Computed values

r2SCAN meta-GGA predicts that cobalt aluminide (CoAl) (space group Pm$\bar{3}$m, No. 221) (relaxed [111] tensile loading at a fixed hydrostatic pressure of 8 GPa, with the pressurized crystal as the stress and strain reference) (remark: run without spin, though a magnetic state lies lower at the highest stress) has a shortest Co-Al distance (among the unstrained crystal's neighbours, at the highest stress) of 2.39 Å, a longest Co-Al distance (among the unstrained crystal's neighbours, at the highest stress) of 3.08 Å, a shortest Co-Co distance (among the unstrained crystal's neighbours, at the highest stress) of 2.97 Å, a longest Co-Co distance (among the unstrained crystal's neighbours, at the highest stress) of 2.97 Å, a shortest Al-Al distance (among the unstrained crystal's neighbours, at the highest stress) of 2.97 Å and a longest Al-Al distance (among the unstrained crystal's neighbours, at the highest stress) of 2.97 Å.